DFT results

| crystal | space group | system | functional | remark | result |
|---|---|---|---|---|---|
| 3C-SiC | - | Nb atom occupying a C lattice site, charge state +1, off-center Nb, free-carrier scattering neglected, defect concentration 1×10²⁰ cm⁻³ | r2SCAN + T-matrix and Boltzmann transport | this method missed its lab check on dopants that give free carriers; the defect's scattering is probably a little low; may not be converged in the phonon mesh | phonon thermal conductivity kph at 300 K for a Casimir length of 20 nm 25.5 W/m-K; phonon thermal conductivity kph at 300 K for a Casimir length of 100 nm 47.4 W/m-K; phonon thermal conductivity kph at 300 K for a Casimir length of 1000 nm 69.8 W/m-K |
| corundum (Al2O3) | - | F atom occupying an O lattice site, charge state +1, free-carrier scattering neglected, defect concentration 1 × 10²⁰ cm⁻³, directionally averaged | r2SCAN + T-matrix and Boltzmann transport | this method missed its lab check on dopants that give free carriers; the defect's scattering is probably a little low | phonon thermal conductivity kph at 300 K for a Casimir length of 20 nm 12.4 W/m-K; phonon thermal conductivity kph at 300 K for a Casimir length of 100 nm 20.9 W/m-K; phonon thermal conductivity kph at 300 K for a Casimir length of 1000 nm 31.1 W/m-K |
| rhombohedral ZnInGaO4 | R3m, no. 160 | Fe atom occupying a Zn lattice site, ordered approximant, 1e20 defects/cc, each with charge +2 and 4 unpaired e⁻, excl. free-carrier scattering, directional avg. | HSE06 (partly with r2SCAN force constants) + T-matrix and Boltzmann transport | the same calculation in r2SCAN missed its lab check on dopants that give free carriers; the defect's scattering is probably a little low; leaves out scattering by the defect's spin or reorientation; the real, disordered material conducts heat much less well | phonon thermal conductivity kph at 300 K for a Casimir length of 20 nm 5.01 W/m-K; phonon thermal conductivity kph at 300 K for a Casimir length of 100 nm 8.46 W/m-K; phonon thermal conductivity kph at 300 K for a Casimir length of 1000 nm 14.2 W/m-K |
| AlN | - | interstitial Mn, q = +1, without phonon-carrier scattering, orientational average | PBEsol (partly with r2SCAN force constants) + T-matrix and Boltzmann transport | the same calculation in r2SCAN missed its lab check on dopants that give free carriers; the defect's scattering is probably a little low | 300 K lattice thermal conductivity at a defect density of 1E17 cm-3 312 W/m-K; phonon thermal conductivity at 300 K and a defect density of 1 × 10¹⁸ cm⁻³ 309 W/m-K; lattice thermal conductivity at 300 K for a defect concentration of 1 × 10¹⁹ cm⁻³ 281 W/m-K; lattice contribution to the thermal conductivity at 300 K with 1 × 10²⁰ defects per cm³ 167 W/m-K; κ_lat(300 K) at a defect concentration of 1×10²¹ cm⁻³ 54.1 W/m-K |